{"compound": "tetragonal Ca2RuNbO6 (calcium ruthenium niobium oxide)", "space_group": "No. 123", "system": "same cell size and shape as Sr2RuNbO6", "method": "DFT-PBE", "D(E) averaged from about 0.2 eV below to about 0.2 eV above EF [states/eV per atom]": 0.251, "spin polarization P close to the Fermi level [%]": -52.47, "maximum spin magnetic moment on a single atom [μB]": 0.869}